| crystal | system | functional | remark | W_sep for cleavage within the RuAl, interfacial RuAl layer left on the interface [J/m²] |
|---|---|---|---|---|
| coincidence interface of RuAl(110) with Si-terminated 3C-SiC(111) | matched at 13:20 surface cells, rotated by 16.1°, SiC strained by 0.8% and -1.3% | PBEsol | not checked against measurements; an idealized interface; its electronic or magnetic state is unsure | 4.37 |